Calculated properties

Within PBEsol on rescaled r2SCAN geometries, a suspended (100)-oriented film, 2.87 nm in thickness, of ScAl in Pm-3m, No. 221 (atomic layers: 17, termination: Al on both faces) (remark: this method missed its lab check on elements' work functions) is found to have a work function of 3.85 eV. Within rev-vdW-DF2, inward hopping of F at the Si termination of NiSi2(111) (5.9 at./nm² of adsorbed F (3 per simulation cell), surface-to-subsurface migration of the weakest-bound atom between its most stable sites, final depth up to 2.58 Å, others as surface spectators) (remark: not checked against measurements; a whole plane shifted sideways, so it may depend on the slab's size; the saddle leads to a state with another adatom moved) is found to have an effective barrier for the overall process, ZPE not included of 3.86 eV, a zero-point energy correction to the barrier of 0 eV and a ν_0(300 °C) of 6e+11 s⁻¹. Sc solute in Ti in P63/mmc, No. 194 was studied in PBEsol on r2SCAN geometries (remark: the same calculation in r2SCAN missed its lab check on differences between solutes; this route is in doubt), where its equilibrium activation energy for diffusion by the vacancy mechanism, relative to its most stable site equals 2.63 eV. Within HSE06 on r2SCAN geometries, a Ga atom (bonded to 4 O; 3.42 Å from the defect) at interstitial H (charge -1; as H on metal; nearest metals Ga at 1.6 Å, Ga at 2.1 Å, In at 3.1 Å, Ga at 3.3 Å and Ga at 3.4 Å) in amorphous In-Ga-Zn oxide (In:Ga:Zn = 1:4:1) (remark: such values missed their lab check; a learned potential made the glass; usually not the lowest form at this charge; includes a lasting rearrangement of the glass; the sign means little, as η is near 1) is found to have a ⁷¹Ga quadrupolar coupling constant C_Q of -20.1 MHz. Within LAK on r2SCAN geometries, an O atom (bonded to 1 In and 3 Zn; 3.29 Å from the defect) at an O vacancy holding one H (charge +1; as H on metal; the missing O was bonded to 1 In, 1 Ga and 2 Zn; nearest metals Zn at 1.8 Å, Zn at 1.9 Å, In at 2.2 Å, Ga at 2.3 Å and Zn at 3.4 Å) in non-crystalline In–Ga–Zn oxide with [In]:[Ga]:[Zn] = 2:1:3 (remark: such values missed their lab check; a learned potential made the glass) is found to have a ¹⁷O quadrupolar coupling constant C_Q of -3.08 MHz. the elementary step TaBr5* → TaBr4* + Br* on the Si-terminated (10-12) surface of TaSi2 at a preadsorbed Si coverage of 11.8 nm⁻² (periodic surface cell of 1.53 square nanometres) was studied in harmonic transition-state theory on rev-vdW-DF2 (remark: this method missed its lab check on clean surfaces' barriers; may be too fast, as any rise to the separated fragments isn't counted), where its log10(k_1/s⁻¹), forward step, T = 200 °C equals 11.6, its log10(k_1/s⁻¹), forward step, T = 300 °C equals 11.8, its log10(k_1/s⁻¹), forward step, T = 400 °C equals 12.0 and its base-10 logarithm of the reactive sticking coefficient at 300 °C equals 0.0. Within binary-encounter-Bethe (BEB) theory on G0W0 levels//ωB97X-D3(BJ), gaseous WCp2H2 (name: bis(cyclopentadienyl)dihydridotungsten) (remark: not checked against measurements) is found to have a maximum total electron-impact ionization cross section of 32.8 Å² and an electron kinetic energy at the ionisation cross-section peak (E_peak) of 67 eV. Within PBE0-D3(BJ) on r2SCAN+rVV10 geometries, one triplet O2 molecule in a-Ga2O3 (remark: not checked against measurements; a learned potential made the glass; the search can miss sites where the gas takes an electron or reacts; in some cells the gas only turns or shifts at the saddle, or the gas is partly an ion, which semilocal DFT favours, or some of the gas's spin passes to the glass, or the barrier is only a lower bound for its path, or a lower path may be missing) is found to have a median E_a for permeation (highest transition state on the easiest route through the glass vs. the free gas, n = 5 cells) of 3.66 eV and an activation energy for diffusion, from the most stable site to the top of the easiest path through the glass (median of 5 cells) of 2.83 eV. An O atom (bonded to 4 Zn; 3.70 Å from the defect) at interstitial H (charge +1; as a hydroxyl; nearest metals Zn at 2.3 Å, Zn at 2.4 Å, Zn at 2.4 Å, Ga at 2.6 Å and Zn at 3.1 Å) in amorphous oxide of Ga and Zn in the atomic ratio 1:5 was studied in r2SCAN (remark: such values missed their lab check; a learned potential made the glass; includes a lasting rearrangement of the glass), where its ¹⁷O quadrupolar coupling constant C_Q equals -1.36 MHz and its EFG tensor asymmetry equals 0.81. Zr on Al's site next to a vacancy of N in wurtzite AlN in P63mc (charge -1, spin 1/2, about Cs symmetry, nucleus: Al with 4 N at 1.87 to 1.90 Å, 5.3 Å from the atom with the most spin, mean of 2 alike) was studied in DD-PBE0 on HSE06 geometries, where its local spin population from Voronoi analysis equals 0.010 electrons. Within transition-state theory with Eckart tunneling on PBE0-D3(BJ)//ωB97X-D3(BJ), the formation of HfF3 and SiCl3F from HfF4 and SiCl3 via gas-phase abstraction (remark: not checked against measurements; part of the path wasn't followed, so the barrier may be higher; strong spin-orbit coupling is left out) is found to have a log10 k at 100 °C (high-pressure limit, k in cm³ molecule⁻¹ s⁻¹) of -18.4, a log10 k at 200 °C (high-pressure limit, k in cm³ molecule⁻¹ s⁻¹) of -17.6, a log10 k at 300 °C (high-pressure limit, k in cm³ molecule⁻¹ s⁻¹) of -17.1 and a log10 k at 400 °C (high-pressure limit, k in cm³ molecule⁻¹ s⁻¹) of -16.7. A Zn atom (bonded to 5 O; 3.68 Å from the defect) at an O vacancy holding one H (charge +1; as H on metal; the missing O was bonded to 1 Ga and 2 Zn; nearest metals Zn at 1.8 Å, Ga at 1.8 Å, Ga at 2.8 Å, Zn at 2.9 Å and Zn at 3.4 Å) in non-crystalline In–Ga–Zn oxide with [In]:[Ga]:[Zn] = 1:3:6 was studied in LAK on r2SCAN geometries (remark: such values missed their lab check; a learned potential made the glass), where its electric quadrupole interaction constant C_Q(⁶⁷Zn) equals 18.1 MHz.